Q: What does r2SCAN+rVV10 give for a (101)-oriented La4SiAs2 surface (#122) (terminated by half a plane of As, with LaAs beneath)?
A: The avg. surface energy γs is 1.10 J m⁻² and the average isotropic surface stress (positive = tensile) is 0.2 N/m.

Task: estimate the DFT-r2SCAN result for Zn2YbAs2 (#164).
Answer: formation enthalpy -0.80 eV atom⁻¹

Q: What does r2SCAN with HSE06 band edges give for Se-site Br in HfCu2Se3 (#12) (site 4i at 0.42 0 0.65, in the growth that favours it most)?
A: The defect formation energy at mid-gap is 0.81 eV.

Q: What does DFT-HSE06 give for a random solid solution of PbZr0.25Hf0.75O3 (#55)?
A: The calculated bandgap is 3.83 eV.

Q: What does DFT-r2SCAN give for a (103)-oriented stannite copper manganese tin selenide surface (terminated by half a plane of Mn, with Se beneath, from the bulk band edges)?
A: The CBM depth below vacuum is 5.14 eV.

Q: What does DFT-r2SCAN give for a (110)-oriented Sn3Co surface (#64) (terminated by half a plane of Sn, with half a plane of Sn and Sn beneath)?
A: The surface energy is 0.78 J m⁻².

Q: What does r2SCAN+U give for VY2O5 (#15)?
A: The calculated bandgap is 1.17 eV.

Task: estimate the DFT-r2SCAN result for a (10-11)-oriented 3R-silver nickelate surface (#166) (Ag-terminated, with O beneath and, on the other side, O-terminated, with Ni beneath).
Answer: avg. surface energy γs 1.47 J m⁻² and average isotropic surface stress (positive = tensile) 2.4 N/m